First-principles data

shorted capacitor of polar (Pca21) Hf0.5Zr0.5O2 (001) on W(110) and under Mo(110), 8 cation planes thick, ordered alloy, bcc W and bcc Mo strained to fit the film, abrupt single-domain model, polarization counted from cubic fluorite, polarized away from the top interface | RPBE on r²SCAN+rVV10 geometries (remark: the same calculation in HSE06 missed its lab check; sensitive to the k-mesh) | n-type Schottky barrier with polarisation pointing away from the interface: 1.48 eV | φ$_{Bn}$ at the interface where P points from the film into the electrode: 1.67 eV | hole SBH at the interface on the tail side of the polarization vector: 2.68 eV | hole Schottky barrier height with polarization pointing toward the interface: 2.49 eV
GaN in P63mc, O on N's site at the threading edge (a-type) dislocation, Burgers vector 1/3⟨11-20⟩, line along [0001], glide plane (1-100), core structure: 5/7 ring, one defect per 10.4 Å of line | r2SCAN | distance between oxygen and its closest atom in the bulk, charge +1: 2.03 angstrom | Löwdin atomic charge on O in the bulk (q = +1): -0.66 e
gallium phosphide, missing P atom, charge 0, spin 1/2, about Cs symmetry, nucleus: P with 4 Ga at 2.35 to 2.37 Å, 2.36 Å from the atom with the most spin, mean of 2 alike | r²SCAN on HSE06 geometries (remark: this charge is never the stable one; the isotropic part lacks core polarization) | isotropic ³¹P hyperfine coupling constant: 64.2 MHz | ³¹P anisotropic hyperfine coupling constant b (A∥ = a + 2b): 11.8 MHz
all-amorphous SiO$_2$-on-InGaZnO$_4$ stack, O atom (bonded to 1 H at 0.98 Å, 1 Ga at 1.86 Å and 1 In at 2.10 Å; bonded to the added H; 1.3 Å into the amorphous InGaZnO4 from the interface) at an O vacancy with added 2 H (charge +4; 0.8 Å into the amorphous SiO2 from the interface) in a stack | HSE06 ΔSCF (remark: atoms' shifts narrowly missed their lab check; one small model of the interface; includes a wider rearrangement of the stack; the passivant doesn't stay bonded at the defect) | ΔE$_B$(O 1s) relative to the same atom in the defect-free system: 2.81 eV
Sr-doped polar orthorhombic HfO$_2$ (Pca2₁) with Sr on 3.12% of cation sites and charge-compensating vacancies on 1.56% of O sites, (001)-oriented film at -2% epitaxial strain, biaxial, one Hf$_{31}$SrO$_{63}$ special quasirandom structure, uniform switching through the Pbcm phase, oxygen ions passing through the cation planes | HSE06 on r²SCAN+rVV10 geometries | calculated electronic band gap (at the transition state): 4.98 eV
surface dissociation step AlHCl* + * → AlCl* + H* on Al/Ir-terminated IrAl(110) | rev-vdW-DF2 (remark: this method missed its lab check; a bond is so stretched that an adsorbate may be little more than its pieces) | barrier height from the adsorbed reactant to the transition state: 0.12 eV
*HCOOH → *HCOO + *H on CO*-precovered Ru(0001), 9.8 CO* nm⁻², 1.02 nm² surface supercell | RPBE//rev-vdW-DF2 | barrier height from the adsorbed reactant to the transition state: 1.05 eV | reverse activation energy relative to the separately adsorbed products: 1.03 eV | transition-state destabilization relative to the clean surface, both energies referenced to the gas (positive = less stable): 0.76 eV
gaseous Sn(allyl)2, name: bis(allyl)tin | ωB97M-V//ωB97X-D3(BJ) | Sn 5p character of the added electron's orbital after structural rearrangement of the anion: 94 % | excess-electron orbital RMS radius, rearranged anion: 2.2 angstrom
the asymmetric 26.5° grain boundary (7 -12 4)/(-13 -6 2) (Σ19) in bcc Mo | PBEsol + Landauer transport (remark: the same calculation in r2SCAN missed its lab check) | areal resistance: 0.889 fΩ m² | mean electron reflection probability for incidence from the (7 $\bar{1}$2 4) grain: 52.3 % | mean electron reflection probability for incidence from the ($\bar{1}$3 $\bar{6}$ 2) grain: 52.9 % | Landauer conductance per unit cross-sectional area: 0.5910 ×10¹⁵ S/m²
amorphous In-Ga-Zn oxide (In:Ga:Zn = 1:3:2), Zn atom (bonded to 6 O; to 4 O without the defect; 3.99 Å from the defect) at an O vacancy (charge +2; the missing O was bonded to 3 Ga; nearest metals Ga at 1.7 Å, Ga at 1.9 Å, Zn at 3.1 Å, Zn at 3.3 Å and Ga at 3.4 Å) | LAK on r²SCAN geometries (remark: such values missed their lab check; a learned potential made the glass; includes a lasting rearrangement of the glass) | C_Q (e²qQ/h) of ⁶⁷Zn: 17.4 MHz
amorphous oxide of Ga and Zn in the atomic ratio 5:1, O atom (neighbours Ga at 1.90 Å (which has 3 O), Ga at 1.91 Å (4 O), Ga at 1.92 Å (4 O); 3.18 Å from the defect) at an O vacancy holding one H (charge 0; as H on metal; the missing O was bonded to 3 Ga; nearest metals Ga at 1.7 Å, Ga at 1.8 Å, Ga at 2.4 Å, Ga at 3.4 Å and Ga at 3.7 Å) | r2SCAN (remark: a learned potential made the glass; this form is never the stable one in HSE06) | spin-up minus spin-down s-electron count in the atomic PAW sphere: 0.006 electrons | p component of the local spin magnetization in the PAW sphere: 0.050 electrons
amorphous InGaZnO$_4$ cooled from the melt at 270 K/ps, Ga atom (bonded to 4 O at 1.81 to 1.86 Å), pristine, quenched model 8 | HSE06 on r²SCAN geometries (remark: such values missed their lab check; a learned potential made the glass) | ⁷¹Ga quadrupolar coupling constant C_Q: -13.8 MHz
reactant-side complex (gas-phase oxidative addition, Co(CO)$_2$(NO) + HCl → CoHCl(CO)$_2$(NO)), spin-zero state | r²SCAN-D4//ωB97X-D3(BJ) (remark: not checked against measurements; spin-contaminated) | ΔH_298 with respect to the isolated reactants: 31.0 kJ/mol
reaction Al(CH3)2(Cp)* → Al(CH3)2* + (Cp)* on Al-terminated RuAl(100) | harmonic transition-state theory on r²SCAN+rVV10//rev-vdW-DF2 (remark: the same calculation in rev-vdW-DF2 missed its lab check on barriers) | 200 °C forward rate constant, log10(k/s⁻¹): 11.8 | 300 °C forward rate constant, log10(k/s⁻¹): 12.2 | 400 °C forward rate constant, log10(k/s⁻¹): 12.4 | log10(k$_{rev}$/s⁻¹) at 300 °C, per site at unit coverages: 11.7 | log10 of the reaction probability per gas-surface collision at 300 °C: 0.0
the gas-phase reaction Sb(NEt2)3 + NH3 → Sb(NH2)(NEt2)2 + HNEt2 | transition-state theory on PBE0-D3(BJ) (remark: not checked against measurements; the barrier from the reactants' complex may be much higher) | log10(k$_{obs}$/s⁻¹) under pseudo-first-order conditions, 100 Pa co-reactant, 200 °C: -5.9 | log10(k$_{obs}$/s⁻¹) under pseudo-first-order conditions, 100 Pa co-reactant, 300 °C: -4.5 | log10(k$_{obs}$/s⁻¹) under pseudo-first-order conditions, 100 Pa co-reactant, 400 °C: -3.5
P21/c monoclinic phase of Hf$_{0.5}$Zr$_{0.5}$O$_2$ with Ti dopants occupying 18.8% of cation sites, relaxed lattice parameters and positions (zero stress), one Hf$_{13}$Zr$_{13}$Ti$_6$O$_{64}$ SQS, no configurational averaging | r²SCAN+rVV10 (remark: not checked against measurements) | shortest lattice parameter of the pseudocubic cell: 5.057 angstrom | pseudocubic lattice parameter b$_{pc}$, with a$_{pc}$ ≤ b$_{pc}$ ≤ c$_{pc}$: 5.145 angstrom | longest pseudocubic lattice parameter: 5.255 angstrom